Formula	Symmetry	Method	Density of states within about 0.2 eV of the Fermi level [states/eV per atom]
tetragonal Ti3RuPd4	P4/mmm, tetragonal	BEEF-vdW	0.571